{"compound": "Ba-Ag-Zn compound BaAgZn2", "space_group": "R-3m", "method": "r2SCAN", "volume [Å³ per atom]": 26}
{"compound": "Ba2InO4", "space_group": "I4/mmm", "method": "SevenNet-l3i5 (machine-learned potential)", "remark": "without LO-TO splitting", "ω_max(Γ) [cm-1]": 530}